CuAu-ordered AlGaN2 by PBEsol+D3(BJ) (remark: doubtful: it includes the strain energy of another functional's geometry) => energy of mixing from AlN and GaN in the F-43m structure 1.835 meV/atom